Simulation summary

Crystal  Symmetry  Case  Method  Lowest optical phonon at the zone centre (negative if imaginary) [cm⁻¹]
Ca$_4$Cu$_3$AuGa$_2$  Cm, No. 8  (001) plane strained biaxially by +2%  r²SCAN  57.97